Calculations on the surface reaction Ir(CH$_2$CHCH$_2$)$_3$(ads) + O(ads) → Ir(CH$_2$CHCH$_2$)$_2$(CH$_2$CHCH)(ads) + OH(ads) on Ir(111) bearing 7.4 preadsorbed O per nm² (surface cell area 1.61 nm²) with RPBE//rev-vdW-DF2 (remark: the barrier may be far too high, as the path may not begin at the reactant's lowest pose) yield a transition-state energy relative to the separately adsorbed reactants of 1.70 eV. Calculations on the reaction Rh(EtCp)(chd)* + O* → Rh(cyclo[C(CHCH3)CHCHCHCH])(chd)* + OH* on Rh(111) precovered with 7.6 O per nm² (1.57 nm² cell, chd: 1,3-cyclohexadiene) with optB88-vdW//rev-vdW-DF2 (remark: the same calculation in rev-vdW-DF2 missed its lab check on clean surfaces' barriers; the layer rearranges into a lower form than its reference; includes a transfer of charge that depends on the cell, and is probably overstated; the layer has a lower arrangement that the search missed; the search may have missed a lower arrangement of the layer) yield a transition-state energy relative to the separately adsorbed reactants of 0.95 eV.